Simulation summary

Q: What does DFT (LDA) give for YLaGeI2 [P2/m, #10] (remark: doubtful: it includes the strain energy of another functional's geometry)?
A: The formation energy referenced to the R-3m phases of La2GeI2 and Y2GeI2 is 11.20 meV atom⁻¹.